| crystal | space group | case | functional | d<sub>min</sub>(Sb–As), q = 0 [Å] | Δr(Sb) from the lattice site, q = 0 [Å] |
|---|---|---|---|---|---|
| Ga7AlAs8 | F-43m | Sb on Ga's site, an ordered alloy, on the 4a site with 4 As neighbours at a mean 2.46 Å | DFT (r2SCAN) | 2.69 | 0.49 |